DFT results

Formula	Symmetry	Case	Functional	Result
NaCaAs	Pnma	interstitial H	the study of a defect (r2SCAN+rVV10, against HSE06's band edges)	defect's formation energy in mid-gap, under the growth that favours it 1.09 eV
KPtBr3	P21/c	Se on Br's site	the study of a defect (r2SCAN+rVV10, against HSE06's band edges)	defect's formation energy in mid-gap, under the growth that favours it 0.37 eV; defect's classical barrier to capture 1.46 eV
PdLi2H6	Fm-3m, #225	interstitial hydrogen	the study of a defect (r2SCAN+rVV10, against HSE06's band edges)	defect's formation energy in mid-gap, under the growth that favours it 0.27 eV; formation energy of interstitial H⁺ at the valence-band top, from H2 gas -0.50 eV
Pb2MoO5	C2/m	Tl on Pb's site	the study of a defect (r2SCAN, against HSE06's band edges)	defect's formation energy in mid-gap, under the growth that favours it 0.29 eV
ScRhV2O8	C2/m	N on O's site	the study of a defect (r2SCAN, against HSE06's band edges)	defect's formation energy in mid-gap, under the growth that favours it 3.38 eV; peak energy of the acceptor's emission 1.36 eV; defect's classical barrier to capture 1.05 eV
Cu2Li2SiS4	Pnma, #62	phosphorus incorporated on the sulfur sublattice	the study of a defect (r2SCAN+rVV10, against HSE06's band edges)	defect's formation energy in mid-gap, under the growth that favours it 0.58 eV
PdK2As2	Cmcm, #63	interstitial hydrogen	the study of a defect (r2SCAN+rVV10, against HSE06's band edges)	defect's formation energy in mid-gap, under the growth that favours it 1.38 eV
BeCuBr3	P42/mnm, #136	selenium incorporated on the bromine sublattice	the study of a defect (r2SCAN+rVV10, against HSE06's band edges)	defect's formation energy in mid-gap, under the growth that favours it 0.37 eV; peak energy of the acceptor's emission 2.11 eV; defect's classical barrier to capture 3.19 eV